Computed values

[DFT-HSE06] aluminum nitride, C_N-Hf_Al complex, charge -1, spin 1/2, about Cs symmetry, nucleus: C with 3 Al at 1.90 to 1.91 Å and 1 Hf at 2.05 Å, part of the defect, 2.05 Å from the atom with the most spin: net spin on the atom (in its Voronoi cell) = 0.019 electrons, net s spin on the atom (in its PAW sphere) = 0.001 electrons
[DFT-HSE06] 4H-SiC (P63mc), Cl on C's site next to Ga on Si's site, 4H polytype, charge -1, spin 1/2, on the hexagonal site of C and the hexagonal site of Si, about C1 symmetry, nucleus: Si with 3 C at 1.83 to 1.84 Å, 1 Cl at 2.45 Å and 3 Si at 2.63 to 2.64 Å, with the most spin: net spin on the atom (in its Voronoi cell) = 0.309 electrons, net s spin on the atom (in its PAW sphere) = 0.014 electrons, net p spin on the atom (in its PAW sphere) = 0.125 electrons, net d spin on the atom (in its PAW sphere) = 0.017 electrons
[r²SCAN on HSE06 geometries] HfZrO4 (Pc), Ti on Hf's site next to interstitial H, polar orthorhombic phase, Hf and Zr in alternate (001) planes, charge -3, spin 1, about C1 symmetry, nucleus: Ti with 7 O at 2.18 to 2.42 Å, part of the defect and with the most spin: net spin on the atom (in its Voronoi cell) = 1.570 electrons
[DD-PBE0 on HSE06 geometries] cassiterite (stannic oxide), Mn_Sn defect, charge -1, spin 2, about C2h symmetry, nucleus: Sn with 6 O at 2.00 to 2.08 Å, 3.71 Å from the atom with the most spin, mean of 2 alike: net spin on the atom (in its Voronoi cell) = 0.003 electrons
[DFT-HSE06] zinc-blende SiGe (F-43m), interstitial Cr, an ordered alloy, charge +1, spin 5/2, about Td symmetry, nucleus: Si with 4 Ge at 2.39 to 2.47 Å and 1 Cr at 2.51 Å, 2.51 Å from the atom with the most spin, mean of 4 alike: net spin on the atom (in its Voronoi cell) = 0.074 electrons, net s spin on the atom (in its PAW sphere) = -0.005 electrons, net p spin on the atom (in its PAW sphere) = 0.010 electrons, net d spin on the atom (in its PAW sphere) = 0.009 electrons
[DFT-HSE06] indium(III) phosphide, S_P-v_P complex, charge +1, spin 1/2, about C1 symmetry, nucleus: In with 4 P at 2.55 to 2.56 Å, 4.23 Å from the atom with the most spin (remark: this charge is never the stable one): net spin on the atom (in its Voronoi cell) = 0.017 electrons, net s spin on the atom (in its PAW sphere) = 0.005 electrons, net p spin on the atom (in its PAW sphere) = 0.010 electrons, net d spin on the atom (in its PAW sphere) = 0.003 electrons
[DD-PBE0 on HSE06 geometries] cubic yttria, F_O-N_O complex, charge +1, spin 1/2, about C1 symmetry, nucleus: Y with 5 O at 2.21 to 2.32 Å and 1 N at 2.48 Å, 2.48 Å from the atom with the most spin: net spin on the atom (in its Voronoi cell) = 0.035 electrons
[DD-PBE0 on HSE06 geometries] monoclinic zirconium dioxide (P2_1/c), Cl_O-Ta_Zr complex, charge 0, spin 1, on the O site with 3 Zr at a mean 2.09 Å, about C1 symmetry, nucleus: Zr with 6 O at 2.03 to 2.26 Å and 1 Cl at 2.61 Å, 3.63 Å from the atom with the most spin: net spin on the atom (in its Voronoi cell) = 0.010 electrons
[PBEsol on HSE06 geometries] MgO (Fm-3m), Zr on Mg's site, charge 0, spin 1, about D4h symmetry, nucleus: Zr with 6 O at 2.21 to 2.28 Å, part of the defect and with the most spin (remark: a mean over unlike nuclei or directions): net spin on the atom (in its Voronoi cell) = 1.122 electrons
[PBEsol on HSE06 geometries] zinc-blende GaAs (F-43m), Ga on As's site next to Te on As's site, charge 0, spin 1/2, about Cs symmetry, nucleus: Te with 4 Ga at 2.67 to 2.77 Å, part of the defect, 3.94 Å from the atom with the most spin: net spin on the atom (in its Voronoi cell) = 0.044 electrons
[DD-PBE0 on HSE06 geometries] gallium(III) nitride, Mg_Ga-Zn_Ga complex, charge -1, spin 1/2, about C1 symmetry, nucleus: Ga with 4 N at 1.92 to 1.95 Å, 1.92 Å from the atom with the most spin, mean of 2 alike: net spin on the atom (in its Voronoi cell) = -0.004 electrons
[r²SCAN on HSE06 geometries] zirconium orthosilicate (I4_1/amd), P_Si-v_Zr complex, charge 0, spin 1/2, about C1 symmetry, nucleus: O with 1 Si at 1.63 Å and 2 Zr at 2.13 to 2.33 Å, 2.76 Å from the atom with the most spin (remark: this charge is never the stable one): net spin on the atom (in its Voronoi cell) = 0.040 electrons
[r²SCAN on HSE06 geometries] monoclinic hafnia (P2_1/c), Nb_Hf-Sn_Hf complex, charge -2, spin 1/2, about C1 symmetry, nucleus: Hf with 7 O at 2.06 to 2.26 Å, 3.42 Å from the atom with the most spin: net spin on the atom (in its Voronoi cell) = 0.007 electrons
[DD-PBE0 on HSE06 geometries] gallium(III) phosphide, v_P-H_i complex, charge -1, spin 1/2, about Cs symmetry, nucleus: Ga with 4 P at 2.35 to 2.37 Å, 3.97 Å from the atom with the most spin: net spin on the atom (in its Voronoi cell) = 0.030 electrons
[r²SCAN on HSE06 geometries] cubic diamond (carbon), Mg_C-Sn_C complex, charge +1, spin 1/2, about Cs symmetry, nucleus: C with 4 C at 1.52 to 1.55 Å, 4.76 Å from the atom with the most spin, mean of 2 alike: net spin on the atom (in its Voronoi cell) = 0.013 electrons
[r²SCAN on HSE06 geometries] silicon, Se_Si-Se_Si complex, charge +1, spin 1/2, about D3d symmetry, nucleus: Si with 4 Si at 2.35 to 2.36 Å, 5.86 Å from the atom with the most spin, mean of 12 alike (remark: probably depends on the cell's size; sensitive to the k-mesh): net spin on the atom (in its Voronoi cell) = 0.006 electrons